Computed values

formula & space group & system & functional & remark & result \\
\hline
hydroxylated monoclinic HfO2(-111), with 2.3 terminal OH and 2.3 bridging OH per nm² & - & O atom (in C9H24HfN3O3; bonded to 2 O, and to Hf of the surface) of the adsorbed product of the step O-Hf(NEtMe)3* + O3 → O-Hf(NEtMe)2(NMeCHMe-OOOH)* (earlier: Hf(NEtMe)4 binds at O-H and loses NEtMe as HNEtMe), coverage 0.76 per nm² & PBEsol ΔSCF on r2SCAN+rVV10 geometries & its lab check passed, but had no case like this; the product may have lower forms; less sure, as electrons probably drifted into a level that the hole pulls down & O 1s XPS binding energy referred to the vacuum level of the surface before adsorption and calibrated to a single measured peak 540.45 eV; O 1s CLS relative to the substrate component 5.10 eV \\
the gas-phase dissociative electron attachment e⁻ + IrO4 → IrO3⁻ + O & - & - & r2SCAN-D4//ωB97X-D3(BJ) & not checked against measurements & thermodynamic threshold energy at 0 K -0.05 eV \\
amorphous SiO$_{2}$ surface with an OH density of 4.1 nm⁻² & - & reaction O-H* + Mo(NtBu)2(NMe2)2 → O-Mo(NtBu)2(NMe2)* + HNMe2 (Mo(NtBu)2(NMe2)2 = bis(tert-butylimido)bis(dimethylamido)molybdenum) at a full inhibitor layer of trimethoxy(propyl)silane (bound by Si(nPr)(OMe)3 + H* → SiC5H13O2* + CH4O; 2.8 per nm²), less one molecule per cell,, 1.45 nm² of surface per supercell & r2SCAN+rVV10 & one patch of a glass that a learned potential made; the slab has a lower form & Bader partial charge on the reacting O atom in the transition-state structure -1.57 e; Bader partial charge on the reacting H atom in the transition-state structure 0.55 e; Bader partial charge on the reacting Mo atom in the transition-state structure 2.26 e; Bader partial charge on the reacting N atom in the transition-state structure -1.18 e \\
NH$_{3}$* dissociation to NH$_{2}$* + H* on C$_{2}$H$_{5}$/Ru(10$\bar{1}$5) with 5.9 C$_{2}$H$_{5}$ species/nm² & - & slab area 1.35 × 10⁻¹⁴ cm² per cell & harmonic transition-state theory on RPBE//rev-vdW-DF2 & the layer has a lower arrangement that the search missed; the layer rearranges into a higher form than its reference, and a lower one may exist; the search may have missed a lower arrangement of the layer; any barrier to entering the layer is left out & log10 of the reactive sticking coefficient at 300 °C, neglecting site blocking by the layer -12.9 \\
oxygen vacancy (V_O) in a-In$_{2}$O$_{3}$ & - & realization no. 6 of the 180-atom cell, electron chemical potential at the CBM, atomic reference ½O$_{2}$ & HISS & a learned potential made the glass; not checked against measurements & E$_{f}$ at the most stable site (q = 0) 2.87 eV \\
In-Ga-Zn oxide (amorphous, 1:3:2 metal atomic ratio) & - & O atom (neighbours Ga at 1.89 Å (which has 4 O), Ga at 2.08 Å (5 O), Zn at 2.09 Å (4 O), Zn at 2.12 Å (5 O)), quenched structure 3, no defects & r2SCAN ΔSCF & not checked against measurements; a learned potential made the glass & O 1s core-level shift (CLS) from the mean O binding energy in the pristine film 0.15 eV \\
layered hexagonal (held flat) AlN with compensating vacancies on 4.17% of the cation sites and compensating vacancies on 4.17% of the N sites & - & Al$_{46}$N$_{46}$ supercell, zero stress & r²SCAN & not checked against measurements & ΔE relative to wurtzite 146.5 meV per formula unit \\
(2×1) Si$_{0.5}$Ge$_{0.5}$(100) with one hydrogen atom chemisorbed on each atom of the surface dimers & - & etch step (*Si)SiF3 + HF(g) → *SiH + SiF4(g) (HF breaking the last Si-Si back bond; once the site has reacted with 2 HF), 1.22 nm² cell, at the silicon atom that initially has bonds of 1.58, 1.59 and 1.59 Å to fluorine and 2.33 Å to silicon and loses the 2.33 Å bond & transition-state theory on HSE06-D3(BJ)//r2SCAN+rVV10 with a CCSD(T) cluster correction & r2SCAN+rVV10 missed its lab check on barriers; one random arrangement of the alloy & base-10 logarithm of the reaction rate in s⁻¹ per unoccupied site, starting from the gaseous reactant at 1 Torr and 25 °C -22.4; base-10 logarithm of the reaction rate in s⁻¹ per unoccupied site, starting from the gaseous reactant at 1 Torr and 250 °C -11.6; base-10 logarithm of the reaction rate in s⁻¹ per unoccupied site, starting from the gaseous reactant at 1 Torr and 600 °C -5.7; log10(k/s⁻¹) for barrier crossing from the adsorbed state at 25 °C -15.8; log10(k/s⁻¹) for barrier crossing from the adsorbed state at 250 °C -3.8 \\
SiH$_{3}$N(CH$_{3}$)$_{2}$ + SiH$_{2}$Cl$_{2}$ → SiH$_{3}$SiHCl$_{2}$ + HN(CH$_{3}$)$_{2}$ (silylation, gas phase) & - & - & ωB97X-D3(BJ) & - & entropy of activation at 298 K with respect to the free reactants (singlet channel, 1 bar standard state) -170.0 J/(mol K); zero-point energy of the singlet transition state relative to the separated reactants 10.9 kJ/mol \\
Si$_{2}$H$_{6}$* dissociation to SiH$_{3}$SiH$_{2}$* + H* on N(CH$_{3}$)$_{2}$/Mo(110) with 4.5 N(CH$_{3}$)$_{2}$ species/nm² & - & slab area 1.12 × 10⁻¹⁴ cm² per cell & rev-vdW-DF2 & the saddle is mainly another motion than the bond's breaking & r(Si···H) of the scissile bond in the transition structure 1.58 Å; absolute value of the transition-state imaginary frequency, frozen slab 73 1/cm; Bader charge on the adsorbate in the transition state (net) -0.11 e; ZPVE correction to the forward barrier height -0.01 eV \\
dissociation of Rh(O)H$_{2}$ into RhH$_{2}$ and O in the gas phase & - & - & r2SCAN-D4//ωB97X-D3(BJ) & not checked against measurements & bond strength (BDE, 0 K) 3.89 eV \\
Lu$_{3}$Ir$_{3}$Ga$_{8}$ & Immm, no. 71 & r2SCAN-relaxed structure, a < b < c & r2SCAN with spin–orbit coupling & - & ballistic conductance per unit area across the (001) plane 0.208 ×10¹⁵ S/m²; ballistic conductance per unit area across the (100) plane 0.396 ×10¹⁵ S/m²; ballistic conductance per unit area across the (010) plane 0.312 ×10¹⁵ S/m²; ballistic conductance per unit area across the (110) plane 0.383 ×10¹⁵ S/m²; ballistic conductance per unit area across the (101) plane 0.380 ×10¹⁵ S/m²; ballistic conductance per unit area across the (011) plane 0.296 ×10¹⁵ S/m² \\
WCl$_{5}$(ads) → WCl$_{4}$(ads) + Cl(ads) on the W(110) surface & - & - & r2SCAN+rVV10//rev-vdW-DF2 & this method puts whole depositions too far uphill & reaction energy for separately adsorbed reactants and products -0.96 eV \\
N in place of one Ti atom 4.2 Å below the TiN(100) surface & - & N relaxes off the site & BEEF-vdW on rescaled rev-vdW-DF2 geometries & the same calculation in rev-vdW-DF2 missed its lab check on pure metals; run without spin, though it may be magnetic & substitution energy of N for Ti (N referenced to gas-phase NH$_{3}$ minus 3/2 H$_{2}$, Ti to solid Ti) 7.33 eV \\
paratellurite (TeO$_{2}$) & - & Na interstitial (Na$_{\mathrm{i}}$) & DD-RSH-CAM & the carriers may be the host's own; a lower state may be missing; a further charge may be stable; this method missed its lab check & sole stable charge state 1 e \\
fourth transition state in the aqueous cleavage of the Si-N bond of Si(NH2)F2-NHSiH3 (a cluster model of silicon nitride) by water & - & 3 further explicit waters, in pure water, associative path; at this point: Si-O forms & ωB97M-V/SMD//B3LYP-D4 & - & Si-N Wiberg bond order (bond to the leaving group) 0.70; intrinsic atomic orbital partial charge on the central silicon atom 1.89 e; IAO atomic charge on the departing N atom -1.21 e; Wiberg bond index (WBI) for the incipient Si–O bond 0.17 \\